Computed values

1. B2H6 adsorbed on OH-terminated 4H-SiC(0001), with one OH on each top Si atom, molecular adsorbate, areal density 1.02 nm⁻²: rev-vdW-DF2//r²SCAN+rVV10 (remark: not checked against measurements; an idealized termination) adsorption energy (negative if bound) -0.24 eV
2. O3/(2×2)-O/Ru(0001) with a quarter monolayer of hcp-site O, molecular adsorbate, areal density 0.99 nm⁻²: r²SCAN+rVV10 (remark: not checked against measurements; a lower site may have been missed; at best metastable, as a reacted form is lower in r2SCAN+rVV10) adsorption energy (negative if bound) -3.67 eV
3. CH3NCH2 adsorbed on the Al/Ir-terminated IrAl(110) surface: r²SCAN+rVV10//rev-vdW-DF2 (remark: the same calculation in rev-vdW-DF2 missed its lab check) adsorption energy E_ads (negative = bound) -1.86 eV, formation energy E_f with respect to gaseous CH4, NH3 and H2 1.63 eV
4. HF adsorbate on Mo(321): rev-vdW-DF2 (remark: this method missed its lab check) adsorption energy E_ads (negative = bound) -0.55 eV
5. AlMe2(OiPr) adsorbed on α-quartz SiO2(0001) with 9.7 geminal silanols per nm², molecular adsorbate, areal density 0.70 nm⁻²: rev-vdW-DF2//r²SCAN+rVV10 (remark: the same calculation in r2SCAN+rVV10 missed its lab check; counts from the monomer, though the vapour can be largely dimers) adsorption energy (negative if bound) -1.36 eV
6. adsorbed CH2CCH2 on β-phase Mo2N(001) with a mixed Mo–N termination: r²SCAN+rVV10//rev-vdW-DF2 (remark: the same calculation in rev-vdW-DF2 missed its lab check) adsorption energy E_ads (negative = bound) -3.25 eV, energy of formation from CH4(g) and H2(g) 1.95 eV
7. iPrOH adsorbed on bare β-Ga2O3(010), coverage 0.73 per nm², intact: ωB97M-V//r²SCAN+rVV10 (remark: the surface is metastable, as it has a lower form) adsorption energy (negative if bound) -2.07 eV
8. MeOH adsorbed on fluorinated α-Al2O3(0001), with 15.3 bridging F per nm², molecular adsorbate, areal density 0.73 nm⁻²: RPBE-D3//r²SCAN+rVV10 (remark: not checked against measurements) adsorption energy (negative if bound) -0.19 eV